{"formula": "Mg2BeS3", "sg": "Cmc21", "case": "P on S's site", "xc": "the study of a defect (r²SCAN, against HSE06's band edges)", "defect's formation energy in mid-gap, under the growth that favours it [eV]": 1.11}
{"formula": "cadmium beryllium telluride CdBe3Te4", "sg": "I-42m, #121", "case": "interstitial hydrogen (H_i)", "xc": "the study of a defect (r²SCAN, against HSE06's band edges)", "defect's formation energy in mid-gap, under the growth that favours it [eV]": 1.46}